r²SCAN run on Ba2In4PdRh (space group Amm2) finished: In 5s orbital occupancy per atom = 1.3, centre of gravity of the occupied In 5s states with respect to the Fermi energy = -5.55 eV, In 5p orbital occupancy per atom = 2.3, centre of gravity of the occupied In 5p states with respect to the Fermi energy = -2.46 eV
r²SCAN run on CrO6Rh2 (space group P-31m) finished: Cr 3d orbital occupancy per atom = 4.0, centre of gravity of the occupied Cr 3d states with respect to the Fermi energy = -3.25 eV, Rh 4d orbital occupancy per atom = 7.0, centre of gravity of the occupied Rh 4d states with respect to the Fermi energy = -3.74 eV, O 2p orbital occupancy per atom = 4.8, centre of gravity of the occupied O 2p states with respect to the Fermi energy = -4.45 eV
r²SCAN run on Cu2HfTi (space group Pmmn) finished: Hf 5d orbital occupancy per atom = 3.3, centre of gravity of the occupied Hf 5d states with respect to the Fermi energy = -2.20 eV, Ti 3d orbital occupancy per atom = 3.0, centre of gravity of the occupied Ti 3d states with respect to the Fermi energy = -1.49 eV, Cu 3d orbital occupancy per atom = 9.6, centre of gravity of the occupied Cu 3d states with respect to the Fermi energy = -3.49 eV
r²SCAN run on Ti2Co4GaGe (space group R-3m) finished: Ti 3d orbital occupancy per atom = 3.0, centre of gravity of the occupied Ti 3d states with respect to the Fermi energy = -2.54 eV, Co 3d orbital occupancy per atom = 7.9, centre of gravity of the occupied Co 3d states with respect to the Fermi energy = -2.13 eV, Ga 4s orbital occupancy per atom = 1.2, centre of gravity of the occupied Ga 4s states with respect to the Fermi energy = -7.78 eV
r2SCAN+rVV10 run on C8H10O4 (space group P-1) finished: C 2p orbital occupancy per atom = 2.6, occupied C 2p band centre relative to the VBM = -4.76 eV, H 1s orbital occupancy per atom = 0.7, occupied H 1s band centre relative to the VBM = -5.05 eV, O 2p orbital occupancy per atom = 4.4, occupied O 2p band centre relative to the VBM = -3.46 eV
r2SCAN+U run on DyNi(SO4)(OH)3 (space group Pnma) finished: S 3p orbital occupancy per atom = 1.2, occupied S 3p band centre relative to the VBM = -7.22 eV, O 2p orbital occupancy per atom = 5.0, occupied O 2p band centre relative to the VBM = -3.65 eV
r2SCAN+U run on CaO8P2W (space group C2/m) finished: W 5d orbital occupancy per atom = 3.5, occupied W 5d band centre relative to the VBM = -4.10 eV, P 3p orbital occupancy per atom = 1.0, occupied P 3p band centre relative to the VBM = -6.74 eV, O 2p orbital occupancy per atom = 5.0, occupied O 2p band centre relative to the VBM = -4.57 eV
r²SCAN run on NiPd2Te2 (space group Ibam) finished: Te 5p orbital occupancy per atom = 4.1, centre of gravity of the occupied Te 5p states with respect to the Fermi energy = -4.57 eV
r²SCAN run on BaGa2MgPd2 (space group P-3m1) finished: Ba 5p orbital occupancy per atom = 5.9, centre of gravity of the occupied Ba 5p states with respect to the Fermi energy = -13.76 eV, Pd 4d orbital occupancy per atom = 9.4, centre of gravity of the occupied Pd 4d states with respect to the Fermi energy = -3.29 eV, Ga 4s orbital occupancy per atom = 1.5, centre of gravity of the occupied Ga 4s states with respect to the Fermi energy = -6.13 eV
r²SCAN run on Na2CaPaS4 (space group P2/m) finished: Pa 6d orbital occupancy per atom = 2.4, Pa 5f orbital occupancy per atom = 1.8, occupied Pa 5f band centre relative to the VBM = -1.24 eV, S 3p orbital occupancy per atom = 4.9, occupied S 3p band centre relative to the VBM = -3.33 eV
r2SCAN+rVV10 run on CsK3Tl2Cl6 (space group C2/m) finished: Tl 6p orbital occupancy per atom = 0.7, Cl 3p orbital occupancy per atom = 5.7, occupied Cl 3p band centre relative to the VBM = -1.26 eV
r²SCAN run on CuSn8Y4 (space group Pmm2) finished: Sn 5p orbital occupancy per atom = 2.8, centre of gravity of the occupied Sn 5p states with respect to the Fermi energy = -2.75 eV
r²SCAN run on RhZr (space group Pm-3m) finished: Zr 4d orbital occupancy per atom = 2.9, centre of gravity of the occupied Zr 4d states with respect to the Fermi energy = -3.06 eV, Rh 4d orbital occupancy per atom = 8.3, centre of gravity of the occupied Rh 4d states with respect to the Fermi energy = -3.27 eV
r²SCAN run on NbNiRh (space group Amm2) finished: Nb 4d orbital occupancy per atom = 4.2, centre of gravity of the occupied Nb 4d states with respect to the Fermi energy = -3.00 eV, Ni 3d orbital occupancy per atom = 8.8, centre of gravity of the occupied Ni 3d states with respect to the Fermi energy = -1.96 eV, Rh 4d orbital occupancy per atom = 8.3, centre of gravity of the occupied Rh 4d states with respect to the Fermi energy = -3.21 eV
r²SCAN run on BaCaPt2Ga4 (space group Amm2) finished: Ga 4p orbital occupancy per atom = 2.4, centre of gravity of the occupied Ga 4p states with respect to the Fermi energy = -3.08 eV
r2SCAN+rVV10 run on AlBi3Se6 (space group Cmc21) finished: Bi 6s orbital occupancy per atom = 2.0, occupied Bi 6s band centre relative to the VBM = -10.15 eV, Bi 6p orbital occupancy per atom = 2.2, Al 3p orbital occupancy per atom = 1.7, Se 4p orbital occupancy per atom = 4.6, occupied Se 4p band centre relative to the VBM = -2.11 eV
r²SCAN run on Cr4SbSe8 (space group R-3m) finished: Cr 3d orbital occupancy per atom = 4.8, centre of gravity of the occupied Cr 3d states with respect to the Fermi energy = -2.06 eV, Sb 5s orbital occupancy per atom = 1.9, centre of gravity of the occupied Sb 5s states with respect to the Fermi energy = -8.96 eV, Sb 5p orbital occupancy per atom = 2.3, Se 4p orbital occupancy per atom = 4.5
r²SCAN run on Y8NiAl3 (space group P63mc) finished: Y 4d orbital occupancy per atom = 2.1, centre of gravity of the occupied Y 4d states with respect to the Fermi energy = -1.62 eV, Ni 3d orbital occupancy per atom = 8.8, centre of gravity of the occupied Ni 3d states with respect to the Fermi energy = -2.20 eV, Al 3p orbital occupancy per atom = 2.5, centre of gravity of the occupied Al 3p states with respect to the Fermi energy = -1.78 eV
r²SCAN run on Au2La2Sn (space group P4/mbm) finished: La 5d orbital occupancy per atom = 2.2, centre of gravity of the occupied La 5d states with respect to the Fermi energy = -2.66 eV, La 4f orbital occupancy per atom = 0.2, centre of gravity of the occupied La 4f states with respect to the Fermi energy = -2.20 eV, Au 5d orbital occupancy per atom = 9.5, centre of gravity of the occupied Au 5d states with respect to the Fermi energy = -5.13 eV
r²SCAN run on Ag2GaS4Zn (space group I-4) finished: Ag 4d orbital occupancy per atom = 9.7, centre of gravity of the occupied Ag 4d states with respect to the Fermi energy = -3.21 eV, Zn 3d orbital occupancy per atom = 10, centre of gravity of the occupied Zn 3d states with respect to the Fermi energy = -6.39 eV, Ga 4s orbital occupancy per atom = 1.0, centre of gravity of the occupied Ga 4s states with respect to the Fermi energy = -8.12 eV
r²SCAN run on Cu4In2MgTi (space group P4/mmm) finished: In 5p orbital occupancy per atom = 3.1, centre of gravity of the occupied In 5p states with respect to the Fermi energy = -3.34 eV
r²SCAN run on AgMoNaO4 (space group Pnma) finished: Ag 4d orbital occupancy per atom = 9.9, occupied Ag 4d band centre relative to the VBM = -1.52 eV, Mo 4d orbital occupancy per atom = 3.5, occupied Mo 4d band centre relative to the VBM = -4.58 eV, O 2p orbital occupancy per atom = 4.8, occupied O 2p band centre relative to the VBM = -2.90 eV
r²SCAN run on Mg2Pd9Zn (space group P4/mmm) finished: Pd 4d orbital occupancy per atom = 9.4, centre of gravity of the occupied Pd 4d states with respect to the Fermi energy = -2.59 eV, Zn 3d orbital occupancy per atom = 10, centre of gravity of the occupied Zn 3d states with respect to the Fermi energy = -7.00 eV
r2SCAN+rVV10 run on C6H10EuN3O11P2 (space group C2/c) finished: Eu 5d orbital occupancy per atom = 1.2, occupied Eu 5d band centre relative to the VBM = -3.98 eV, Eu 4f orbital occupancy per atom = 6.1, occupied Eu 4f band centre relative to the VBM = -0.92 eV, C 2p orbital occupancy per atom = 2.6, occupied C 2p band centre relative to the VBM = -5.24 eV